Computed values

Compound & Symmetry & Functional & Result \\
\hline
Cu2AtI & I-42d & r²SCAN & mass density 6.70 g cm⁻³ \\
Y3NiHfN5 & C2/m & r²SCAN & mass density 7.50 g cm⁻³; E_compound − E_competing phases 18 meV per atom; cohesive energy per atom 6.33 eV/atom; N(EF) 0.10 per eV per atom \\
YCo & P6_3/mmc & r²SCAN & mass density 5.87 g cm⁻³; E_compound − E_competing phases 18 meV per atom; cohesive energy per atom 4.52 eV/atom; N(EF) 0.53 per eV per atom \\
Ru3Si & P4/mmm & r²SCAN & mass density 10.59 g cm⁻³; E_compound − E_competing phases 77 meV per atom; cohesive energy per atom 6.13 eV/atom; N(EF) 0.61 per eV per atom \\
Ga2TaTe5 & P-1 & r2SCAN+rVV10 & mass density 6.29 g cm⁻³; E_compound − E_competing phases 36 meV per atom; cohesive energy per atom 3.73 eV/atom; N(EF) 0.14 per eV per atom \\
CaNb18O45 & C2/m & r²SCAN & mass density 4.59 g cm⁻³; E_compound − E_competing phases 34 meV per atom; cohesive energy per atom 6.72 eV/atom; N(EF) 0.19 per eV per atom \\
Gd2TaO5 & P6_3/mmc & r²SCAN & mass density 7.73 g cm⁻³; E_compound − E_competing phases 306 meV per atom; cohesive energy per atom 6.99 eV/atom; N(EF) 0.09 per eV per atom \\
SrGePN3 & P3121 & r²SCAN & mass density 3.87 g cm⁻³; cohesive energy per atom 4.67 eV/atom \\
HfZr2Se4 & Pnnm & r2SCAN+rVV10 & mass density 7.25 g cm⁻³; cohesive energy per atom 5.72 eV/atom; N(EF) 0.363 per eV per atom \\
Cr3Be3C & Fd-3m & r²SCAN & mass density 4.86 g cm⁻³; E_compound − E_competing phases 79 meV per atom; cohesive energy per atom 4.31 eV/atom; N(EF) 0.29 per eV per atom \\
IrZn4C3 & P-3m1 & r²SCAN & mass density 7.61 g cm⁻³; E_compound − E_competing phases 187 meV per atom; cohesive energy per atom 4.45 eV/atom; N(EF) 0.18 per eV per atom \\
Ce3EuErN5 & C2/m & r²SCAN & mass density 8.47 g cm⁻³; E_compound − E_competing phases 22 meV per atom; N(EF) 0.97 per eV per atom \\